| Crystal | Space group | Functional | Remark | Result |
|---|---|---|---|---|
| Tl₂ReBr₆ | Fm3̄m, No. 225 | r2SCAN+rVV10 | - | centroid of the occupied Br 4p PDOS (E_VBM = 0) -2.41 eV |
| Fr₃LaSb₂O₆ | P3̄m1, No. 164 | r2SCAN + spin-orbit coupling | - | VB spin splitting 0.00 meV; valence-band spin-splitting strength α_v 0.00 eV Å; conduction-band spin splitting 0.00 meV; conduction-band spin-splitting constant α 0.00 eV Å |
| CaMnAs₂ | P4/nmm, No. 129 | r²SCAN | - | calculated density 4.83 g/cc |
| K2As2P | Fmmm | r2SCAN+rVV10 | - | shortest As–P bond length 2.28 Å; shortest K–As bond length 3.39 Å; shortest K–P bond length 3.39 Å |
| Tl₂BeBr₄ | P2₁/m, No. 11 | r2SCAN+rVV10 | - | ⟨q_Bader⟩(Tl) 0.71 e; ⟨q_Bader⟩(Be) 1.68 e; ⟨q_Bader⟩(Br) -0.78 e |
| Ti₂FeRu | Fm3̄m, No. 225 | r²SCAN | - | ⟨q_Bader⟩(Ti) 1.38 e; ⟨q_Bader⟩(Fe) -0.98 e; ⟨q_Bader⟩(Ru) -1.79 e |
| HfFeZn₂ | Cmcm, No. 63 | r²SCAN | - | net magnetization 0.5 μB per atom |
| CaRu4Sn6 | I-42m | r²SCAN | - | B_0 121 GPa |
| Ti3Sb2(PO4)6 | R3 | r²SCAN | - | shortest P–O bond length 1.49 Å; shortest Ti–O bond length 1.80 Å; shortest Sb–O bond length 1.98 Å |
| CsCu₂ICl₂ | P2₁/m, No. 11 | r2SCAN+rVV10 | - | 3p orbital population per Cl atom (occupied states) 5.7; centroid of the occupied Cl 3p PDOS (E_VBM = 0) -3.56 eV |
| MnRhSe₂ | Pmm2, No. 25 | r2SCAN+rVV10 | - | C11 57.7 GPa; C12 33.0 GPa; C13 25.0 GPa; C22 52.6 GPa; C23 28.3 GPa; C33 37.4 GPa |
| Zr₂RuGa₃ | P6₃/mmc, No. 194 | r²SCAN | - | ⟨V_Bader⟩(Zr) 15.6 Å3; ⟨V_Bader⟩(Ru) 20.7 Å3; ⟨V_Bader⟩(Ga) 16.0 Å3 |
| LaNi₄Sn₆ | Fmm2, No. 42 | r²SCAN | - | electronic density of states N(E_F) with SO coupling 0.47 per eV per atom |
| C₆H₄BrHgNO₂ | C2/c, No. 15 | r2SCAN+rVV10 shifted to the HSE06 gap | - | photon energy at which the direct absorption coefficient reaches 1 μm⁻¹ 4.29 eV; calculated absorption edge offset above E_g 0.23 eV; photon energy at which the direct absorption coefficient reaches 10 μm⁻¹ 4.77 eV; direct contribution to the absorption coefficient at 589 nm 0.00 per μm; limiting efficiency of a 0.5-micrometre-thick solar cell based on the direct absorption spectrum 0.0 % |
| Y2ScAuC | P4/mmm | r²SCAN | - | reflectivity for light of wavelength 450 nm 40 %; reflectivity for light of wavelength 550 nm 38 %; reflectivity for light of wavelength 633 nm 45 %; reflectivity for light of wavelength 650 nm 46 % |
| Zr₂V₂GeSi | P4mm, No. 99 | r²SCAN | - | mean atomic volume 17 Å3/atom |
| CaSc3 | P-6m2 | r²SCAN | - | ⟨V_Bader⟩(Ca) 19.6 Å3; ⟨V_Bader⟩(Sc) 28.6 Å3 |
| C₁₈H₃₀CdN₄O₆S₂ | P1̄, No. 2 | r2SCAN+rVV10 | - | electron effective mass at 3° from the normal to the bc plane 20 m0 |
| Mg₂TiRh₄In | P4/mmm, No. 123 | r²SCAN | - | C11 280 GPa; C12 99.1 GPa; C13 118 GPa; C33 256 GPa; C44 88.1 GPa; C66 80.9 GPa |
| CaCu₂V₂O₈ | P2₁/c, No. 14 | r2SCAN+U | - | shortest V–O bond length 1.68 Å; shortest Cu–O bond length 1.91 Å; shortest Ca–O bond length 2.29 Å |
| Cu₅Ga | R32, No. 155 | r²SCAN | - | L* value 89; CIELAB a* 3; CIELAB yellow-blue coordinate b* 12; C* 12 |
| Rh3Ga4 | R-3m | r²SCAN | - | ε_2 at 0.5 eV excluding the intraband (Drude) term 45; ε_2 at 0.75 eV excluding the intraband (Drude) term 31; ε_2 at 1 eV excluding the intraband (Drude) term 19; ε_2 at 1.25 eV excluding the intraband (Drude) term 13; ε_2 at 1.5 eV excluding the intraband (Drude) term 19; ε_2 at 2 eV excluding the intraband (Drude) term 19 |
| C10H16BrN2S4Sb | P-1 | r2SCAN+rVV10 shifted to the HSE06 gap | - | static refractive index n(0) 1.98; electronic part of the relative permittivity (ε_el) 3.93; refractive index at 589 nm 2.07; birefringence in the long-wavelength limit 0.180; birefringence value (Δn) at λ = 589 nm 0.217; Abbe number V_d 15 |
| manganese bismuth telluride | R3̄m, No. 166 | r2SCAN+rVV10 | - | B_0 33 GPa |
| Cu₃NbTe₃S | R3m, No. 160 | r2SCAN+rVV10 | - | ΔE_f -0.4 eV atom⁻¹ |
| Mg₄In₃ | P6₃/m, No. 176 | r²SCAN | - | ⟨V_Bader⟩(Mg) 10.5 Å3; ⟨V_Bader⟩(In) 39.7 Å3 |
| C₆H₄CuN₆O₄ | C2/m, No. 12 | r2SCAN+rVV10 | - | effective DOS N_v (T = 300 K) 1e+21 per cm³; valence-band separation E_v1 − E_v2 within the VBM spin channel 0.43 eV |
| CuZnNiF6 | P42nm | r2SCAN+U | - | calculated VBM–CBM gap 0.9 eV |
| TiRuIrPt | Pmmm, No. 47 | r²SCAN | - | L* value 84; CIELAB a* -1; CIELAB yellow-blue coordinate b* -2; C* 2 |
| TbVO2(SeO3)2 | P21/m | r²SCAN | 4f levels left out | energy above the ground-state hull 0.0 meV atom⁻¹; calculated density 5.25 g/cc |
| KSrMoCl₆ | P3̄1c, No. 163 | HSE | - | largest unsigned sphere-projected magnetic moment among molybdenum sites 2.13 μB |
| Mg₂IrZn₂ | C2/c, No. 15 | r²SCAN | - | ΔE_f -0.3 eV atom⁻¹ |